* In0.5Ga0.5As(110) at zero adsorbate coverage, etch step *InF2 + HF(g) → *InF2-F + H (on 1 As), where F is shared with Ga (HF splitting its H-F bond; once the site has reacted with 2 HF), surface area of 1.46 nm² per cell: rev-vdW-DF2//r²SCAN+rVV10 (remark: not checked against measurements; the alloy is an ordered stand-in) reaction energy referenced to the separated reactants -0.60 eV